Calculations on the (10-11) surface of RhCo intermetallic [R-3m] (9.0 Å thick) with DFT (LDA) yield a magnetic moment of 0.87 μB per atom.

With DFT-PBEsol, we obtain for the (10-10) surface of manganese iron telluride Mn₃FeTe₄ [P-3m1] (3.5 Å thick) a magnetic moment of 1.73 μB per atom.

Calculations on Ta₆Fe₇ μ phase with DFT-PBEsol yield a magnetic moment of 0.61 μB per atom.

With DFT (LDA), we obtain for Ru2FeSn [Fm-3m] a magnetic moment of 0.98 μB per atom. In experiments on it, the saturation moment per atom is 0.825 μB (Heusler, 77 K, in a field of 7 kOe).